DFT results

adsorbed Al(CH3)3I on Mo(111) by rev-vdW-DF2 -> minimum adsorbate–surface C–Mo distance 2.39 Å, minimum adsorbate–surface H–Mo distance 2.15 Å, minimum adsorbate–surface I–Mo distance 2.88 Å, d_max(Al-C) within the adsorbate 2.03 Å, intra-adsorbate Al–I bond length 2.88 Å